Within ωB97X-D3(BJ), gaseous InClBr⁻ (singlet, anion of: bromochloroindium) is found to have a vibrational zero-point energy of 0.031 eV.